Simulation summary

bare Co(0001) surface, Mo atom (bonded to 6 C, and to 2 Co of the surface) of intact adsorbed Mo(CO)6, adsorbed at an areal density of 1.19/nm² / RPBE ΔSCF on r2SCAN+rVV10 geometries (remark: its lab check passed, but had no case like this; its calibration, in a metal, may not carry over; at best metastable, as a reacted form is lower; less sure for a transition metal in a compound) / BE(Mo 3d5/2) relative to the Fermi edge with single-line experimental calibration 227.89 eV
bare Mo(110) surface, surface Mo atom (bonded to 10 Mo, and to 3 C of the adsorbate; 0.1 Å above the adsorbate-free surface's top heavy atom) beside the adsorbed product of the step RuCp2 → Ru(C5H5)* + C5H5*, adsorbed at an areal density of 0.89/nm² / PBEsol ΔSCF on r2SCAN+rVV10 geometries (remark: its lab check passed, but had no case like this; the product may have lower forms) / BE(Mo 3d5/2) relative to the Fermi edge with single-line experimental calibration 227.77 eV / Mo 3d5/2 chemical shift referenced to the substrate's own Mo 3d5/2 line -0.12 eV